First-principles data

- GaP, gallium-site palladium, with the pure elements as reservoirs: hybrid DFT (HSE06) (remark: a hybrid suits this metal reservoir poorly; not checked against measurements) midgap formation energy 1.74 eV, favoured charge state with the Fermi energy at the middle of the band gap -1 e, E_form at the VBM (q = +1) 1.87 eV, E_form at the VBM (q = 0) 2.23 eV, E_form at the VBM (q = -1) 2.87 eV, E_form at the VBM (q = -2) 4.35 eV
- Al7BN8 [Cm], boron-site palladium, an ordered alloy, with the pure elements as reservoirs: hybrid DFT (HSE06) (remark: a hybrid suits this metal reservoir poorly; not checked against measurements) midgap formation energy 3.46 eV, favoured charge state with the Fermi energy at the middle of the band gap -1 e, E_form at the VBM (q = +1) 3.20 eV, E_form at the VBM (q = 0) 4.16 eV, E_form at the VBM (q = -1) 5.99 eV, E_form at the VBM (q = -2) 8.75 eV
- cubic Sc2O3 [Ia-3], interstitial Mo, with the pure elements as reservoirs: r²SCAN with HSE06 band edges (remark: a lower state may be missing; an unsure finite-size correction; not checked against measurements) midgap formation energy 3.75 eV, favoured charge state with the Fermi energy at the middle of the band gap 3 e
- AlGa3P4 [P-43m], gallium-site nickel, an ordered alloy, with the pure elements as reservoirs: rev-vdW-DF2 with HSE06 band edges (remark: not checked against measurements) midgap formation energy 1.59 eV, favoured charge state with the Fermi energy at the middle of the band gap -1 e
- Al4AsSb3 [P-43m], arsenic-site phosphorus, an ordered alloy, with the pure elements as reservoirs: rev-vdW-DF2 with HSE06 band edges (remark: not checked against measurements) midgap formation energy -0.12 eV, favoured charge state with the Fermi energy at the middle of the band gap 0.00 e
- rock salt PbSe, lead-site potassium, with the pure elements as reservoirs: rev-vdW-DF2 with HSE06 band edges (remark: not checked against measurements) midgap formation energy -1.21 eV, favoured charge state with the Fermi energy at the middle of the band gap -1 e
- rhombohedral FOY [R-3m], yttrium-site cobalt, with the pure elements as reservoirs: rev-vdW-DF2 with HSE06 band edges (remark: not checked against measurements) midgap formation energy 8.29 eV, favoured charge state with the Fermi energy at the middle of the band gap -1 e
- zinc-blende BP [F-43m], Gd on B's site, with the pure elements as reservoirs: r²SCAN with HSE06 band edges (remark: not converged with the cell's size; the guest's 4f shell is frozen; not checked against measurements) midgap formation energy 5.66 eV, favoured charge state with the Fermi energy at the middle of the band gap 0.00 e
- InAl3P4 [P-43m], Mg on Al's site, an ordered alloy, with the pure elements as reservoirs: r²SCAN with HSE06 band edges (remark: not checked against measurements) midgap formation energy 0.54 eV, favoured charge state with the Fermi energy at the middle of the band gap -1 e
- ferroelectric Bi2O9SrTa2, bismuth-site chromium, with the pure elements as reservoirs: r²SCAN with HSE06 band edges (remark: not checked against measurements) midgap formation energy -1.07 eV, favoured charge state with the Fermi energy at the middle of the band gap 0.00 e
- ferroelectric LiNbO3 [R3c], niobium-site copper, with the pure elements as reservoirs: hybrid DFT (HSE06) (remark: a hybrid suits this metal reservoir poorly; not checked against measurements) midgap formation energy 9.74 eV, favoured charge state with the Fermi energy at the middle of the band gap -3 e, E_form at the VBM (q = +3) 7.16 eV, E_form at the VBM (q = +1) 10.00 eV, E_form at the VBM (q = -2) 15.33 eV, E_form at the VBM (q = -3) 17.44 eV
- Si2CN4 [Aea2], Re on C's site, with the pure elements as reservoirs: r²SCAN with HSE06 band edges (remark: not converged with the cell's size; not checked against measurements) midgap formation energy 3.74 eV, favoured charge state with the Fermi energy at the middle of the band gap -1 e
- LiNbO3-type LiO3Ta, tantalum-site iron, with the pure elements as reservoirs: r²SCAN with HSE06 band edges (remark: not checked against measurements) midgap formation energy 6.87 eV, favoured charge state with the Fermi energy at the middle of the band gap -2 e
- tetragonal O3PbTi, lead-site beryllium, with the pure elements as reservoirs: r²SCAN with HSE06 band edges (remark: not checked against measurements) midgap formation energy -1.48 eV, favoured charge state with the Fermi energy at the middle of the band gap 0.00 e
- zinc-blende CdTe [F-43m], Pb on Cd's site, with the pure elements as reservoirs: r²SCAN+rVV10 with HSE06 band edges (remark: not checked against measurements) midgap formation energy 1.02 eV, favoured charge state with the Fermi energy at the middle of the band gap 0.00 e
- 1T-HfS2, hafnium-site potassium, with the pure elements as reservoirs: hybrid DFT (HSE06) (remark: a hybrid suits this metal reservoir poorly; not checked against measurements) midgap formation energy 6.53 eV, favoured charge state with the Fermi energy at the middle of the band gap -1 e, E_form at the VBM (q = +1) 5.98 eV, E_form at the VBM (q = -1) 7.46 eV
- BiSbTe3 [P2/m], fluorine in an interstitial position, an ordered alloy, with the pure elements as reservoirs: rev-vdW-DF2 with HSE06 band edges (remark: an unsure finite-size correction; a lower state may be missing; not checked against measurements) midgap formation energy -2.29 eV, favoured charge state with the Fermi energy at the middle of the band gap -1 e
- rhombohedral BaO3Ti, titanium-site yttrium, with the pure elements as reservoirs: hybrid DFT (HSE06) (remark: a hybrid suits this metal reservoir poorly; not checked against measurements) midgap formation energy 0.63 eV, favoured charge state with the Fermi energy at the middle of the band gap -1 e, E_form at the VBM (q = +1) 1.21 eV, E_form at the VBM (q = -1) 2.71 eV
- S3SeZn4 [P-43m], zinc-site germanium, an ordered alloy, with the pure elements as reservoirs: hybrid DFT (HSE06) (remark: not checked against measurements) midgap formation energy 2.69 eV, favoured charge state with the Fermi energy at the middle of the band gap 0.00 e, E_form at the VBM (q = +2) -0.24 eV, E_form at the VBM (q = 0) 2.69 eV
- cubic BAs [F-43m], Bi on As's site, with the pure elements as reservoirs: hybrid DFT (HSE06) (remark: not checked against measurements) midgap formation energy 2.53 eV, favoured charge state with the Fermi energy at the middle of the band gap 0.00 e, E_form at the VBM (q = 0) 2.53 eV
- MgSe2Zn [P-4m2], arsenic in an interstitial position, an ordered alloy, with the pure elements as reservoirs: rev-vdW-DF2 with HSE06 band edges (remark: a lower state may be missing; not checked against measurements) midgap formation energy 2.69 eV, favoured charge state with the Fermi energy at the middle of the band gap 1 e
- wurtzite CdSe [P63mc], selenium-site tellurium, with the pure elements as reservoirs: hybrid DFT (HSE06) (remark: not checked against measurements) midgap formation energy 0.53 eV, favoured charge state with the Fermi energy at the middle of the band gap 0.00 e, E_form at the VBM (q = 0) 0.53 eV
- MgSe4Zn3 [P-43m], selenium-site bromine, an ordered alloy, with the pure elements as reservoirs: hybrid DFT (HSE06) (remark: not checked against measurements) midgap formation energy 0.07 eV, favoured charge state with the Fermi energy at the middle of the band gap 1 e, E_form at the VBM (q = +1) -1.25 eV
- HfO4Zr [P21], zirconium-site lithium, an ordered alloy, with the pure elements as reservoirs: r²SCAN with HSE06 band edges (remark: not checked against measurements) midgap formation energy 6.60 eV, favoured charge state with the Fermi energy at the middle of the band gap -3 e
- Al3GaP4 [P-43m], gallium-site manganese, an ordered alloy, with the pure elements as reservoirs: rev-vdW-DF2 with HSE06 band edges (remark: not checked against measurements) midgap formation energy 1.29 eV, favoured charge state with the Fermi energy at the middle of the band gap -1 e
- rhombohedral Bi2Se3, bismuth-site copper, with the pure elements as reservoirs: rev-vdW-DF2 with HSE06 band edges (remark: not checked against measurements) midgap formation energy 1.51 eV, favoured charge state with the Fermi energy at the middle of the band gap -2 e
- AlAs8Ga7 [F-43m], gallium-site niobium, an ordered alloy, on the 4a site with 4 As neighbours at a mean 2.46 Å, with the pure elements as reservoirs: r²SCAN with HSE06 band edges (remark: not checked against measurements) midgap formation energy 1.68 eV, favoured charge state with the Fermi energy at the middle of the band gap 0.00 e
- zinc-blende ZnSe [F-43m], K on Zn's site, with the pure elements as reservoirs: r²SCAN with HSE06 band edges (remark: not converged with the cell's size; not checked against measurements) midgap formation energy 1.38 eV, favoured charge state with the Fermi energy at the middle of the band gap -1 e
- Al7N8Sc [Cm], scandium-site lithium, an ordered alloy, with the pure elements as reservoirs: r²SCAN with HSE06 band edges (remark: not checked against measurements) midgap formation energy 4.24 eV, favoured charge state with the Fermi energy at the middle of the band gap -2 e
- O4SiZr [I41/amd], palladium in an interstitial position, with the pure elements as reservoirs: rev-vdW-DF2 with HSE06 band edges (remark: a lower state may be missing; not checked against measurements) midgap formation energy 5.01 eV, favoured charge state with the Fermi energy at the middle of the band gap 0.00 e
- Al7InN8 [Cm], indium-site vanadium, an ordered alloy, with the pure elements as reservoirs: r²SCAN with HSE06 band edges (remark: not checked against measurements) midgap formation energy -2.05 eV, favoured charge state with the Fermi energy at the middle of the band gap 1 e
- AlGaSb2 [P-4m2], gallium-site hafnium, an ordered alloy, with the pure elements as reservoirs: hybrid DFT (HSE06) (remark: a hybrid suits this metal reservoir poorly; not checked against measurements) midgap formation energy 1.42 eV, favoured charge state with the Fermi energy at the middle of the band gap 1 e, E_form at the VBM (q = +1) 0.87 eV, E_form at the VBM (q = 0) 1.67 eV